low-density a-InGaZnO₄ model with ρ = 5.53 g·cm⁻³, In atom (bonded to 5 O; 3.18 Å from the defect) at interstitial H (charge -1; as H on metal; nearest metals In at 1.9 Å, In at 2.3 Å, Ga at 3.2 Å, In at 3.2 Å and In at 3.3 Å); r²SCAN (remark: such values missed their lab check, which had only other elements; a learned potential made the glass; usually not the lowest form at this charge); QCC C_Q for In-115: -127 MHz; EFG asymmetry parameter η: 0.60